Computed values

Within PBEsol+SOC, PrCu2Sn2 (space group P4/nmm, No. 129) is found to have a theoretical energy band gap of 0.0 eV. A substitutional vanadium impurity at the Nb site (site 2 of 2) in Nb2Mo2CN3 (space group P3m1, No. 156) (with 25% vanadium) was studied in DFT (r2SCAN), where its DOS near EF (about ±0.4 eV) equals 0.443 states/eV per atom.